Computed values

[harmonic transition-state theory on r2SCAN+rVV10//rev-vdW-DF2] W(OH)* + H* → W* + H2O* on W(110) (remark: the same calculation in rev-vdW-DF2 missed its lab check on barriers; the saddle is only one stage's, and another may be higher; DFT didn't follow the whole path): base-10 logarithm of the per-site forward rate constant in s⁻¹ at 200 °C and unit coverages = -10.5, base-10 logarithm of the per-site forward rate constant in s⁻¹ at 300 °C and unit coverages = -6.2, base-10 logarithm of the per-site forward rate constant in s⁻¹ at 400 °C and unit coverages = -3.2, lg(k_rev/s⁻¹) at 300 °C, site-normalised, unit coverages = 9.1
[optB88-vdW//rev-vdW-DF2] reaction Ru(PhEt)(chd)* + O* → Ru(PhEt)* + cyclo[CH(O)CH2CH2CHCHCH]* on Ru(0001), PhEt: ethylbenzene, chd: 1,3-cyclohexadiene (remark: this method puts whole depositions too far uphill): ΔE_rxn (species adsorbed separately) = -1.49 eV
[LDA on r2SCAN+rVV10 geometries] free-standing (010) slab of monoclinic (P21/c) HfO2 with 3 cation layers, clean surface (remark: not checked against measurements; it may have no barrier to the lower form; only metastable): surface energy σ (mean of both faces) = 2.45 J/m2, energy measured from that of the bulk P21/c monoclinic structure = 1343.7 meV per cation, magnitude of the vacuum-level offset between the two faces = 0.00 eV
[HSE] tetragonal P42/nmc HfO2 with Sn substituting 37.5% of the cations, fully relaxed, single Hf20Sn12O64 SQS (remark: not checked against measurements; the tetragonal cell is distorted, and is tetragonal only on average): average high-frequency dielectric constant ε_∞ = 4.31
[LAK on r2SCAN geometries] reduced-density amorphous InGaZnO4 (ρ = 4.75 g cm⁻³), H atom (neighbours In at 1.76 Å (which has 4 O); nearest O at 2.71 and 2.75 Å) at interstitial H (charge -1; as H on metal; nearest metals In at 1.8 Å, Ga at 2.7 Å, Zn at 2.8 Å, Ga at 3.1 Å and In at 3.3 Å) (remark: such values missed their lab check, which had only other elements; a learned potential made the glass; usually not the lowest form at this charge): ²H NMR quadrupolar coupling parameter C_Q = 0.055 MHz, EFG asymmetry parameter η = 0.11
[DD-RSH-CAM] Si-I, K_Si defect: (0/1+) defect level above the top of the valence band = 0.48 eV, (0/1+) defect level below the bottom of the conduction band = 0.60 eV [experiment: Si (Fd-3m): defect level below the conduction band 0.77 eV (for K, donor)]
[HSE06-D3(BJ)//r2SCAN+rVV10] β-Si3N4(0001) with mixed OH/NH termination (6.0 and 6.0 groups per nm², respectively), reaction O-[C3H9Si]* + HfCl4 → O-HfCl3* + [C3H9Si]Cl at a full inhibitor layer of (dimethylamino)trimethylsilane (bound by SiMe3(NMe2) + H* → SiC3H9* + C2H7N; 2.0 per nm²), supercell area of 1.50 nm² (remark: not checked against measurements; the slab has a lower form): saddle-point energy relative to the isolated reactants = 1.34 eV, activation barrier from the adsorbed state = 1.79 eV, reaction energy with the products still adsorbed, referenced to the separated reactants = 0.34 eV, ΔE_rxn (separated reactants → separated products) = 0.64 eV
[scalar-relativistic Hartree-Fock] an isolated pair of neutral Be and F atoms, lowest electronic state found, head-on collision, by centre-of-mass energy (remark: not checked against measurements): distance of closest approach r_0 at E = 1000 eV = 0.1895 Å, distance of closest approach r_0 at E = 3000 eV = 0.0984 Å